At the RPBE-D3(0) on r2SCAN+rVV10 geometries level, one N atom on free-standing monolayer h-BN with a single B vacancy whose 3 rim atoms are replaced by O (remark: barely checked against measurements; bonds of the sheet break open; a lower state that displaces an atom of the sheet isn't counted) shows an energy relative to ½ N2 (at its deepest site) of 4.26 eV and an energy relative to an adatom on the pristine sheet (at its deepest site) of -0.36 eV.